First-principles data

bare Ru(0001), dicarbonyl(cyclopentadienyl)cobalt adsorbed on a full inhibitor layer of aniline (bound by aniline → C6H6N* + ½ H2; 1.9 per nm²), less one molecule per cell,, 1.57 nm² cell by optB88-vdW//r2SCAN+rVV10 (remark: not checked against measurements) → molecular adsorption energy (negative if bound) -3.30 eV
C migration toward the interior of CoAl at its Al/Co-terminated (110) facet, from the most stable adsorbed state of C to its most stable absorbed state at depth ≤ 2.15 Å, at 1.5 atoms/nm² by RPBE + harmonic transition-state theory on rescaled rev-vdW-DF2 geometries and vibrations (remark: not checked against measurements) → log10 of the rate constant in s⁻¹ (200 °C) -1.0, log10 of the rate constant in s⁻¹ (300 °C) 1.5, log10 of the rate constant in s⁻¹ (400 °C) 3.2
clean Mo(110) surface, HfCl4 adsorbed on a full inhibitor layer of butanal (bound by butanal → C4H7O* + ½ H2; 5.9 per nm²), less one molecule per cell,, 1.54 nm² periodic slab model by transition-state theory on r2SCAN+rVV10 (remark: not checked against measurements; the adsorbed precursor has a lower state, perhaps behind a barrier; with estimated vibrations) → log10 of the rate constant of molecular desorption in s⁻¹ (150 °C) 12.5
adsorbed CH3OH on Ni(111) by rev-vdW-DF2 (remark: this method missed its lab check on binding energies) → harmonic free energy of adsorption at 10 Pa (200 °C) 0.59 eV, harmonic free energy of adsorption at 10 Pa (300 °C) 0.82 eV, harmonic free energy of adsorption at 10 Pa (400 °C) 1.04 eV
an O vacancy near the interface of monoclinic ZrO2(001) on amorphous SiO2, 5.9 Å into the monoclinic ZrO2 from interface 1, at a site bonded to 3 Zr by HSE (remark: one site in one model) → net spin moment (charge state -1) 1 μB, shortest distance across the vacancy, Zr-Zr (charge state -1) 3.29 Å, largest Hirshfeld spin of one atom, on Zr (charge state -1) 0.43 μB
the gas-phase dissociative ionization e⁻ + FeO2 → FeO + O⁺ + 2 e⁻ by PBE0-D3(BJ)//ωB97X-D3(BJ) (remark: not checked against measurements; a ground state's spin is unsure) → thermochemical threshold energy at 0 K 17.58 eV
amorphous SiO2 with 4.1 OH per nm², reaction O-[C3H9Si]* + AlMe3 → O-AlMe2* + [C3H9Si]Me (AlMe3 = trimethylaluminium) at a full inhibitor layer of (dimethylamino)trimethylsilane (bound by SiMe3(NMe2) + H* → SiC3H9* + C2H7N; 2.8 per nm²), 1.45 nm² cell, gas at 10 Pa by transition-state theory on rev-vdW-DF2//r2SCAN+rVV10 (remark: not checked against measurements; one patch of a glass that a learned potential made; the slab has a lower form; with estimated vibrations) → log10 of the net rate per site in s⁻¹, ignoring competing reactions (150 °C) -18.9, log10 of the net rate per site in s⁻¹, ignoring competing reactions (250 °C) -15.9, log10 of the net rate per site in s⁻¹, ignoring competing reactions (350 °C) -13.9
reaction Rh(acac)(CO)2* → Rh(CO)2* + acac* on Rh(111) precovered with 10.2 O per nm², 1.57 nm² cell, acac: acetylacetonate by optB88-vdW//rev-vdW-DF2 (remark: the same calculation in rev-vdW-DF2 missed its lab check on clean surfaces' barriers; a lower path may have been missed; any barrier to entering the layer is left out) → energy of the transition state relative to the gas-phase reactant -0.56 eV
surface reaction SiHF_ads → SiF_ads + H_ads on C54-type TiSi2(131) terminated by both Si and Ti atoms (axis convention a < b < c) by optB88-vdW//rev-vdW-DF2 (remark: not checked against measurements) → reaction energy (each species adsorbed separately) 0.16 eV
Cl_O defect in amorphous InGaZnO4 with a low mass density of 5.24 g cm⁻³, O site, d(O–Zn) = 2.02, 2.04 Å and d(O–In) = 2.22, 2.23 Å in the defect-free cell, EF = E_CBM, chemical potentials from ½Cl2 and ½O2 by r²SCAN (remark: a learned potential made the glass; not checked against measurements; one site in one model) → formation energy (charge +1) 0.78 eV
metathesis reaction SiHCl3 + Al(CH3)3 → SiCl3CH3 + AlH(CH3)2 in the gas phase by transition-state theory with Eckart tunneling on ωB97M-V//ωB97X-D3(BJ) (remark: not checked against measurements) → log10 of the rate constant in cm³ molecule⁻¹ s⁻¹ (100 °C, high-pressure limit) -27.3, log10 of the rate constant in cm³ molecule⁻¹ s⁻¹ (200 °C, high-pressure limit) -24.8, log10 of the rate constant in cm³ molecule⁻¹ s⁻¹ (300 °C, high-pressure limit) -23.1, log10 of the rate constant in cm³ molecule⁻¹ s⁻¹ (400 °C, high-pressure limit) -21.9
the reaction TiF4* + Al* → TiF3* + AlF* on Al-terminated Al3Ti(110) by rev-vdW-DF2 (remark: this method puts whole depositions too far uphill) → reaction energy (each species adsorbed separately) 0.52 eV
initially bare β-Si3N4(10-10), after replacing 2.3 N per nm² by 3 Cl each, reaction N(surface) + 3/2 Cl2(g) → 3 Cl(surface) + 1/2 N2(g), 1.32 nm² cell by r2SCAN+rVV10 (remark: not checked against measurements; a rebuilt layer, which a real surface needn't reach) → mean reaction energy (from zero up to this coverage) -6.89 eV
unsupported 8-cation-layer (011) slab cleaved from ferroelectric o-HfO2 (Pca21), substitutions of 2 N for 3 O on both sides, 1 per 37 Å² cell on each, polar c-axis by r2SCAN+rVV10 (remark: not checked against measurements) → effective coordination number in cation layer 1 (counted from the polarization's positive face) 4.8, effective coordination number in cation layer 2 (counted from the polarization's positive face) 6.4, effective coordination number in cation layer 3 (counted from the polarization's positive face) 6.4, effective coordination number in cation layer 4 (counted from the polarization's positive face) 6.6, effective coordination number in cation layer 5 (counted from the polarization's positive face) 6.6, effective coordination number in cation layer 6 (counted from the polarization's positive face) 6.4
gas-phase dissociation Al(OAc)3⁻ (rearranged) → Al(OAc)2⁻ (rearranged) + OAc by ωB97M-V//ωB97X-D3(BJ) (remark: not checked against measurements; the ion is at best metastable) → dissociation energy at 0 K 4.29 eV
one cadmium atom on an unsupported, defect-free monolayer of 1T-HfSe2 by HSE06+rVV10 on r2SCAN+rVV10 geometries (remark: the same calculation in r2SCAN+rVV10 missed its lab check) → binding energy (at its deepest site, against the free atom, positive if bound) 0.26 eV
gaseous MoCl5⁻, triplet, anion of: molybdenum pentachloride by ωB97X-D3(BJ) → Hirshfeld charge on the Mo atom 0.51 e, least positive Hirshfeld charge on one Cl atom -0.39 e, most positive Hirshfeld charge on one Cl atom -0.24 e, Hirshfeld spin population on the Mo atom 1.63, lowest Hirshfeld spin population on one Cl atom 0.05, highest Hirshfeld spin population on one Cl atom 0.11
amorphous In-Ga-Zn oxide (In:Ga:Zn = 1:3:2), Zn atom (bonded to 4 O at 1.94 to 2.05 Å), defect-free, quenched sample 3 by LAK on r2SCAN geometries (remark: such values missed their lab check; a learned potential made the glass) → quadrupole coupling C_Q of ⁶⁷Zn 14.2 MHz
the gas-phase oxidative addition IrH(CO)3 + H2 → IrH3(CO)3 by PBE0-D3(BJ)//ωB97X-D3(BJ) (remark: the same calculation in ωB97M-V missed its lab check on activation energies) → activation enthalpy at 298 K (from separated reactants, singlet path) -2.1 kJ/mol
InP (001) (clean, 2x4 mixed-dimer reconstruction), reaction PH2C(CH3)3(g) → PHC(CH3)3* + H* (dissociative adsorption; PHC(CH3)3 goes to the In atom and H to the P atom) at the two atoms of one dimer (bare In and bare P), 2.77 nm² simulation cell by r2SCAN+rVV10 (remark: this method missed its lab check on barriers) → activation barrier (from the adsorbed state) 1.12 eV, transition-state energy (relative to the separated reactants) 0.09 eV, reverse barrier 0.96 eV
TiO2:Hf (rutile, 1 Hf_Ti in 8 f.u.), P1 structure, (101) film constrained to the SnO2 lattice, directions refer to the ideal rutile unit cell by DFT-LDA (remark: not checked against measurements; for one orientation of the dopants; undoped rutile TiO2 comes out much too soft; includes local shifts around the defects) → mean polar displacement of Ti along a 0.025 Å, mean polar displacement of Ti along b 0.025 Å, mean polar displacement of Ti along c 0.012 Å
diamond cubic Si (Fd-3m), Fe on Si's site, charge -1, spin 5/2, about Td symmetry, nucleus: Si with 3 Si at 2.34 Å and 1 Fe at 2.39 Å, 2.39 Å from the atom with the most spin, mean of 4 alike by PBEsol on HSE06 geometries (remark: not a gapped ground state in this method) → net spin on the atom (in its Voronoi cell) 0.149 electrons
amorphous SiOₓ with x = 1.5 (modelled as Si44O66), reaction Si-Si + NH3 → Si-NH2 + H-Si of one molecule with one Si-Si bond, at one 2.33 Å bond picked as typical, with the attacked Si bonded to 3 O and 1 Si, and the leaving Si to 1 O and 3 Si at angles of 104°, 108° and 114° to the bond by rev-vdW-DF2 on r2SCAN+rVV10 geometries (remark: the same calculation in r2SCAN+rVV10 missed its lab check on reaction energies; the glass is a bond-switching model) → reaction energy (from the free gas and the empty glass, negative if favourable) 0.26 eV
hydrogen interstitial (H_i) in a-In-Ga-Zn-O with In:Ga:Zn = 1:3:6, 154-atom model no. 1 by HSE06 + transition-state theory with r2SCAN prefactors (remark: a learned potential made the glass; the activation energy is too high, to judge by measurements) → activation energy of the defect's diffusivity (charge +1, 100 to 400 °C) 1.20 eV, log10 of the diffusivity's Arrhenius prefactor in cm²/s (charge +1, 100 to 400 °C) -1.4